Calculated properties

| Crystal | Space group | System | Method | Electron effective mass [electron masses] |
|---|---|---|---|---|
| NaGaTe2 | I-42d | on the lattice of AgGaTe2 | GGA-PBEsol | 0.23 |
| CsGaTe2 | C2/c, no. 15 | - | GGA-PBEsol | 0.34 |